First-principles data

MACE-MPA-0 (machine-learned potential) gives CrMo3 (space group Fm-3m) a Hill-averaged shear modulus G$_{H}$ of 107.9 GPa, a modulus of elasticity (Hill average) of 289.3 GPa, a maximum zone-centre phonon frequency ω$_{max}$ of the modelled cell of 223.6 cm-1, a ΔE$_{mix}$ vs. Im-3m Cr and Im-3m Mo of 62.66 meV per atom, a ν (Hill average) of 0.341 and a v$_{L}$ (polycrystal) of 6.817 km/s.

PBEsol predicts that a neutral In-on-Ga antisite (site 2 of 2) in InGa2AlSb4 (space group Pmm2) (32-atom cell) has a mean outward displacement of first-shell atoms from the defect site of 0.122 Å and a maximum displacement of a host atom from its unrelaxed position of 0.123 Å.

PBEsol gives TlMo$_{3}$Se$_{3}$ (space group P6$_{3}$/m) a cell parameter a of 8.877 Å and a length of lattice vector c of 4.471 Å. Measurements on it find a = 8.94, c = 4.5 Å (Tl2Mo6Se6 type, X-ray diffraction).

PBE predicts that PtFe (space group R-3m) has a density of states within about 0.2 eV of the Fermi energy of 0.812 states/eV per atom, a mean magnitude of the group velocity on the Fermi surface of 4.263 10⁵ m/s, a degree of spin polarisation around E$_{F}$ of -54.39 % and a maximum spin magnetic moment on a single atom of 2.933 Bohr magnetons. Experimentally, PtFe (CuAuI type, P4/mmm) has an ordered moment of 2.8 μB (for Fe, 300 K, ordered, moment parallel to c, neutron diffraction).

PBEsol gives Sb substituting for Sn in HfSnO4 (space group Cmmm) (under +3% of biaxial strain in the (001) plane ({001} on the underlying tetragonal axes), 1 in 4) a cell parameter a of 6.977 Å, a b of 7.029 Å, a length of lattice vector c of 3.159 Å, a ⟨d⟩ from the doped site to its 6 NNs of 2.132 Å and a change in cell volume per atom of 0.631 %.

revTPSS predicts that a Zn atom occupying a Ga lattice site in GaInAsSb (space group R3m) (under +1.5% of biaxial strain in the (0001) plane (on the ordered crystal's own axes), 25% Zn) has a density of states within about 0.4 eV of the Fermi energy of 0.195 states/eV per atom.

PBE gives a NiPtGe$_{2}$(010) slab (space group P2$_{1}$/m) (5.4 Å film) a vacuum work function of 4.61 eV.

PBE predicts that an ordered CdS$_{0.6}$Se$_{0.4}$(11-20) slab (space group R3m) (6.3 Å film) has a conduction band minimum below the vacuum level of 4.04 eV.